Simulation summary

formula & symmetry & functional & average high-frequency dielectric constant & mean long-wavelength refractive index & refractive index difference n_e − n_o \\
\hline
cubic Rb2LiScF6 & Fm-3m, No. 225 & LDA & 2.355 & 1.535 & 0.000 \\